* KRbSiO3 in Ama2, no. 40: DFT-HSE06 calculated band gap 5.4 eV
* YI3 in R-3, no. 148: DFT-HSE06 calculated band gap 3.7 eV
* NaTlS3 in Cm: DFT-HSE06 calculated band gap 1.9 eV
* Ti4CN2 in Cmcm: DFT-r2SCAN calculated band gap 0.0 eV